Calculated properties

At the PET-OMat-S (machine-learned potential) level, Ag4GaInLi2 [Cmmm] (in the Ag4Zn2InGa lattice) (remark: without LO-TO splitting) shows a highest-frequency Γ mode without LO–TO splitting of 326 cm⁻¹.

According to LAK, ScNb2Si [P4/mmm] has a computed band-gap energy of 0.0 eV.

According to r2SCAN+D3(BJ), BNbS [R-3m] (remark: without LO-TO splitting) has a highest-frequency Γ mode without LO–TO splitting of 710 cm⁻¹.

According to SevenNet-0 (machine-learned potential), PdIn2 [I4/mcm] has an elastic constant C44 of 13.72 GPa, a VRH Poisson's ratio of 0.413, a longitudinal acoustic velocity (polycrystalline average) of 3.353 km/s, a polycrystalline transverse sound velocity of 1.288 km/s and a Debye temperature from elastic constants of 156.2 K.

According to DFT-HSE06, Sr3P2 [C2/m] has a computed band-gap energy of 2.2 eV.

At the PBEsol+D4 level, As2AuIn3Te2 [P-4m2] (under 6 GPa pressure) (remark: without LO-TO splitting) shows a highest-frequency Γ mode without LO–TO splitting of 244 cm⁻¹.

According to MACE-MPA-0 (machine-learned potential), AgAsCu2Te4 [I-42m] has a min. optical phonon freq. at Γ (imag. as negative) of 37.46 cm⁻¹.

At the BLYP level, Hf3Ti2In [Cmmm] (at 3 GPa) shows a density of states within about 0.2 eV of the Fermi energy of 1.256 states/eV per atom.

According to DFT-HSE06, AlGe2In [P4/mmm] (remark: doubtful: it includes the strain energy of another functional's geometry) has an E_f of 0.2 eV/atom.

At the DFT-r2SCAN level, ThCr2Si2-type GdIr2Si2 (under biaxial strain of +2% in the (001) plane, other dimensions fixed) shows a density of states within about 0.4 eV of the Fermi energy of 0.312 states/eV per atom, a highest phonon frequency at q = 0 for the cell used in the calculation of 451.1 cm⁻¹, a largest atomic spin magnetic moment of 7.155 μ_B, a strain energy of 18.74 meV per atom and a mean biaxial stress (tension positive) of 8.585 GPa.

According to DFT-r2SCAN, InGa3AsBi3 [Amm2] (-0.5% biaxial strain in the (001) plane) has a min. optical phonon freq. at Γ (imag. as negative) of 30.44 cm⁻¹.

According to DFT (LDA), CLu3Tl [Pm-3m] (in the La3TlC lattice) (remark: without LO-TO splitting) has a highest-frequency Γ mode without LO–TO splitting of 240 cm⁻¹.

At the DFT-PBEsol level, CsAgPbF6 [P312] shows an E_f of -2.0 eV/atom.

At the r2SCAN+D3(BJ)-ATM+SOC level, La3GeS2 [P-3m1] shows an average volume per atom of 27 Å^3/atom.

According to HISS, Co2GeIrSi2 [P4mm] has a density of states within about 0.2 eV of the Fermi energy of 0.271 states/eV per atom.

According to DFT-r2SCAN, GaLi2Rh [F-43m] has an electron-phonon interaction constant lambda of 0.315 and an electron mean free path (EMFP) at 300 K of 11.95 nm.

According to PET-OMat-S (machine-learned potential), C2GeHf4S [P-6m2] has an E_f of -1.1 eV/atom.

According to DFT-r2SCAN, chalcopyrite CuGaSe2 [I-42d] has a min. optical phonon freq. at Γ (imag. as negative) of 65.51 cm⁻¹, an average lattice thermal conductivity at 300 K of 8.610 W/m-K, a κL (⊥ c, 300 K) of 8.243 W/m-K, a c-axis lattice thermal conductivity at 300 K of 9.345 W/m-K and an isotropic average of the lattice thermal conductivity tensor at 300 K in the absence of isotopic disorder of 8.686 W/m-K.

At the DD-RSH-CAM level, LiO4ScZn2 [I-42m] shows a computed band-gap energy of 6.1 eV.

At the r2SCAN+D3(BJ) level, ZrVAs2 [P63mc] (on the lattice of ZrTiAs2) shows a density of states within about 0.2 eV of the Fermi energy of 0.728 states/eV per atom, a degree of spin polarisation around EF of 44.65 % and a largest atomic spin magnetic moment of 2.073 μ_B.

According to DFT-r2SCAN, La3YO [Pm-3m] (at 1.5 GPa) has a length of lattice vector a of 5.146 angstrom, a theoretical density of 6.355 g cm⁻³, a mean nearest-neighbor separation of 2.786 angstrom, a shortest O nearest-neighbour distance of 2.573 angstrom, a largest O–ligand distance in the first coordination shell of 2.573 angstrom and a volume strain εV of -2.682 %.

According to PBEsol+U, CrK2O2 [P-3m1] has a magnetic moment of 0.6 μB per atom.

According to r2SCAN+D3(BJ), InMg4Zn3 [P4/mmm] has an average volume per atom of 18 Å^3/atom.

At the BLYP level, Mg2S3TeZn2 [R3m] (remark: without LO-TO splitting) shows a highest-frequency Γ mode without LO–TO splitting of 370 cm⁻¹.